* reduced-density amorphous SiO2, one H2O molecule: transition-state theory on rev-vdW-DF2 on r²SCAN+rVV10 geometries (remark: not checked against measurements; the glass is a bond-switching model; may hold only below about 10^5 Pa; uncertain by an order of magnitude or more; a real film may be far more permeable; in some cells what the saddle joins is unconfirmed, or a lower path may be missing, or the top is approximate, as no saddle converged, or one of the path's saddles is unconfirmed, so the barrier may be too low) log₁₀[P/(mol m⁻¹ s⁻¹ Pa⁻¹)] for the dilute gas at 25 °C, 5-cell median -11.6
* (2×1)-reconstructed Si(100) surface with each dimer atom capped by a single H, ordered monolayer of the alkene C4H8 (Si-H* + R-CH=CH2 → Si-CH2CH2R*, R = ethyl), areal density 3.38 nm⁻², 2-molecule supercell: r²SCAN+rVV10 on rev-vdW-DF2 geometries (remark: this kind of calculation missed its lab check; such changes were mostly too negative) work function shift ΔΦ on coating (vacuum-level step, excluding band bending) -0.68 eV
* amorphous phase of In-Ga-Zn-O with 3:1:1 cation stoichiometry, O atom (bonded to 3 In; to 4 In without the defect; 1.91 Å from the defect) at interstitial H (charge -1; as a hydroxyl; nearest metals In at 2.5 Å, Zn at 2.7 Å, In at 2.7 Å, In at 2.8 Å and Zn at 3.1 Å): HSE06 on r²SCAN geometries (remark: such values missed their lab check; a learned potential made the glass; it may ionize in a larger cell; metals trap two of the electrons, and in HSE06 such forms are almost never as stable as charge +1) ¹⁷O C_Q 4.13 MHz
* zinc-blende BP (F-43m), La on B's site, neutral, La relaxed off the site, 1e20 defects/cm³: HSE06 (partly with r²SCAN force constants) + T-matrix and Boltzmann transport (remark: the same calculation in r2SCAN missed its lab check; from a small supercell, whose images affect the defect strongly; rough, as an atom is too loosely held to be harmonic; the force constants are rough) relative reduction in κph (300 K) 82 %, extra thermal resistivity at T = 300 K 8.2 m K/kW
* initially bare monoclinic HfO2(-111), after adsorbing 0.8 HBr per nm², 1.31 nm² cell: r²SCAN+rVV10 (remark: from a provisional projection) back-bond strength as mean ICOHP before modification, O–Hf bonds that stay intact at surface O bonding to 1 added H -7.00 eV, ⟨ICOHP⟩ of intact O–Hf backbonds, after modification, surface O with 1 added H -4.35 eV
* breaking of the Si-N bond by F⁻(aq) in silicon nitride modeled as the cluster SiH(OH)2-NHSiH3, associative attack at 1 molar etchant, with 3 more water molecules included explicitly: LC-ωPBE-D3(BJ)/SMD//B3LYP-D4 (remark: this method missed its lab check; ωB97M-V's Si-N barriers are far below those from measured etch rates) effective activation Gibbs energy at 25 °C (maximum rise above the lowest preceding minimum, reactants included) 67.2 kJ/mol, log10(k_Eyring/s⁻¹) per bond at 25 °C with 1 mol/L etchant 1.0
* 1T-hafnium(IV) sulfide (P-3m1), point defect As_{Hf}: HSE06 (remark: may be too shallow; a less sure level; this method missed its lab check) (-1/0) acceptor level above the valence band 0.35 eV, (-1/0) acceptor level below the conduction band 1.48 eV
* one extra H2O molecule (intact or dissociated into two OH groups) in amorphous In-Ga-Zn-O (In:Ga:Zn = 10:1:1), Fermi level at the conduction band minimum, against water vapour: HISS (remark: a learned potential made the glass; not checked against measurements, and a related check on crystals missed; without dispersion) standard deviation over sites beside voids of the formation energy (charge 0, as two hydroxyls) 0.25 eV, standard deviation over sites beside voids of the formation energy (charge 0, as a whole molecule) 0.35 eV
* the gas-phase silylation ZnCl2 + SiH2Cl2 → Zn(SiHCl2)Cl + HCl: r²SCAN-D4//ωB97X-D3(BJ) (remark: not checked against measurements) enthalpic barrier at 298 K from infinitely separated reactants along the singlet reaction path 142.5 kJ/mol
* the reaction CCHC* → CHC* + C* on Ru(0001): rev-vdW-DF2 (remark: not checked against measurements) reaction energy at infinite separation of the adsorbed species -0.33 eV
* tetragonal yttrium iridium silicide YIr2Si2 (P4/nmm), relaxed using the r2SCAN functional: LAK ⟨vF⟩ 5.43 ×10⁵ m/s
* *CHNH → *CNH + *H over Rh(111): rev-vdW-DF2 (remark: this method missed its lab check) forward activation barrier from the adsorbed reactant 0.79 eV
* vacant O site in a stack of (010)-oriented monoclinic ZrO2 between TiN(001) contacts with 5.5×10¹⁴ more O atoms per cm², within the monoclinic ZrO2 layer, d = 4.2 Å from the electrode's outermost plane, interface 2, 3 Zr neighbours, 9.2×10¹³ cm^-2: r2SCAN (remark: one site in one model; not checked against measurements) defect formation energy for electrons exchanged with the electrode Fermi level, with respect to O2 molecules 4.57 eV, ΔE for O scavenging from this site into an inner N site of the electrode, displaced N towards or into the interface (negative if favourable) 3.71 eV, energy cost of moving oxygen from this site into an existing nitrogen vacancy in the electrode (negative when favourable) -0.28 eV, ΔE for O transfer from this site to the nearest interface (negative = exothermic) 2.71 eV
* low-density amorphous InGaZnO4 (5.53 g/cm³), In atom (bonded to 5 O; 3.17 Å from the defect) at interstitial H (charge -1; as H on metal; nearest metals Zn at 1.6 Å, Ga at 2.0 Å, Zn at 3.0 Å, Zn at 3.1 Å and In at 3.2 Å): HSE06 on r²SCAN geometries (remark: such values missed their lab check, which had only other elements; a learned potential made the glass; usually not the lowest form at this charge) C_Q(¹¹⁵In) 172 MHz
* amorphous phase of In-Ga-Zn-O with 3:1:2 cation stoichiometry, O atom (bonded to 1 In and 2 Ga; 2.80 Å from the defect) at interstitial H (charge -1; as H on metal; nearest metals Ga at 1.8 Å, In at 1.8 Å, Zn at 2.9 Å, In at 3.0 Å and In at 3.3 Å): LAK on r²SCAN geometries (remark: such values missed their lab check; a learned potential made the glass; usually not the lowest form at this charge) ¹⁷O C_Q 4.89 MHz
* aqueous-phase scission of the germanium–tin bond in GeH3-SnH3 (a molecular model for GeSn) by HF, direct mechanism with no adduct intermediate, 3 additional explicit waters, etchant concentration 1 mol/L: ωB97M-V/SMD//B3LYP-D4 (remark: this method missed its lab check) effective activation Gibbs energy at 25 °C (maximum rise above the lowest preceding minimum, reactants included) 143.5 kJ/mol, log10(k_Eyring/s⁻¹) per bond at 25 °C with 1 mol/L etchant -12.3, decimal logarithm of the second-order Eyring rate coefficient per bond in dm³ mol⁻¹ s⁻¹ at 25 °C and infinite dilution -12.3
* gas-phase reaction SiHF3 → SiF2 + HF: r²SCAN+rVV10//PBE0-D3(BJ) (remark: not checked against measurements) enthalpy of reaction at 298 K 314.3 kJ/mol
* alpha-aluminum(III) oxide (R-3c), point defect V_{Al}, charge +3, spin 2, about C1 symmetry, nucleus: O with 3 Al at 1.88 to 1.96 Å, with the most spin, mean of 3 alike: DD-PBE0 on HSE06 geometries (remark: a lower, rearranged state exists; the state is in doubt; the ground state is unsure) a_iso(¹⁷O) -15.1 MHz, b(¹⁷O) in A∥ = a + 2b -31.7 MHz, ¹⁷O quadrupolar coupling constant CQ -13.7 MHz, atomic spin population (Voronoi partitioning) 0.834 electrons
* reactant complex of the gas-phase reaction Si(CH3)3(NHSi(CH3)3) + HOSiH2OSiH2OH → Si(CH3)3(OSiH2OSiH2OH) + Si(CH3)3(NH2), singlet; second reactant: a molecular model of a pair of neighbouring silanols; surface modeled: silica: ωB97M-V//ωB97X-D3(BJ) (remark: not checked against measurements) enthalpy relative to the separated reactants at 298 K -45.4 kJ/mol
* zinc-blende GaAs (F-43m), Sn on Ga's site, charge +1, no free-carrier scattering, 1e20 defects/cm³: HSE06 (partly with r²SCAN force constants) + T-matrix and Boltzmann transport (remark: the same calculation in r2SCAN missed its lab check on dopants that give free carriers; the defect's scattering is probably a little low) κL (300 K, boundary MFP 20 nm) 6.65 W m⁻¹ K⁻¹, κL (300 K, boundary MFP 100 nm) 14.4 W m⁻¹ K⁻¹, κL (300 K, boundary MFP 1000 nm) 26.6 W m⁻¹ K⁻¹
* Si32P4O74 model of phosphosilicate glass with one phosphorus atom per eight silicon atoms, reaction Si-O + HCl → Si-Cl + H-O of one molecule with one Si-O bond, attack at the Si of one SiO4 unit, 1.63 Å bond picked for low final-state energy, leaving O shared by 2 Si with a bridging angle of 137°: PBE0-D3(BJ) on r²SCAN+rVV10 geometries (remark: barely checked against measurements; the glass is a bond-switching model; probably about 0.2 eV too low, to judge by coupled cluster on molecules) TS energy (relative to the isolated molecule and bare glass) 2.22 eV
* vacancy on an inner site of S in free-standing monolayer TiS3: HSE06 (remark: such values missed their lab check) (+1/+2) double donor level above the valence band -0.17 eV, (+1/+2) double donor level below the conduction band 1.26 eV, absolute (+2/+1) transition level (vacuum level = 0) -5.94 eV
* GaF3(01-12) with an extra GaF3 formula unit, reaction Ga(acac)* + F* + Sn(acac)2(g) → Ga(acac)2* + SnF(acac)(g) at the added Ga atom (originally bonded to 6 F), lateral cell area of 2.01 nm²: RPBE//r²SCAN+rVV10 (remark: not checked against measurements; a state may be metastable) reaction energy of ligand uptake -1.20 eV
* CCC(a) → C2(a) + C(a) on the molybdenum (111) surface: harmonic transition-state theory on rev-vdW-DF2 (remark: this method missed its lab check on barriers) lg(k_fwd/s⁻¹) at 200 °C 5.5, lg(k_fwd/s⁻¹) at 300 °C 6.8, lg(k_fwd/s⁻¹) at 400 °C 7.7, log₁₀(k_−1/s⁻¹), reverse step, per site with θ = 1 for each reacting adsorbate, T = 300 °C -3.1